DFT results

Within DFT (LDA), PdNiSi$_{2}$ (space group Pmn2$_{1}$, no. 31) ((010) in-plane biaxial strain of -1%) is found to have a theoretical band-gap energy of 0.00 eV.

Experimentally, Bi2Pd (C2/m) has a band gap of 0 eV (α, a metal, no gap). Within PBE+D3(BJ), α-Bi2Pd (space group C2/m) (started as P-1) is found to have a theoretical band-gap energy of 0.00 eV.

SnGe$_{7}$Si$_{4}$ (space group P3m1, no. 156) ((0001) in-plane biaxial strain of +3%) was studied in BLYP, where its elastic strain energy equals 17.92 meV/atom and its mean in-plane stress (negative in compression) equals 3.567 GPa.

WMoS2Se2 (space group P-6m2) was studied in DFT-r2SCAN, where its m$_{h}$* (harmonic average over directions) equals 0.717 m_0.